Simulation summary

1. reaction Co(EtCp)2* → Co(EtCp)* + (EtCp)* on Co/Si-terminated CoSi2(110): optB88-vdW//rev-vdW-DF2 (remark: the same calculation in rev-vdW-DF2 missed its lab check; DFT didn't follow the whole path) activation barrier from the adsorbed reactant 1.94 eV, energy of the transition state relative to the gas-phase reactant 0.06 eV